First-principles data

amorphous InGaZnO4 of low density (5.24 g/cm³), O atom (bonded to 1 In and 2 Ga; 3.73 Å from the defect) at an O vacancy (charge 0; the missing O was bonded to 1 In, 1 Ga and 2 Zn; nearest metals Ga at 1.5 Å, In at 1.9 Å, Zn at 2.4 Å, Zn at 2.5 Å and Zn at 3.6 Å) / DFT (r2SCAN) (remark: such values missed their lab check; a learned potential made the glass) / ¹⁷O QCC (C_Q) 3.39 MHz / quadrupolar asymmetry 0.50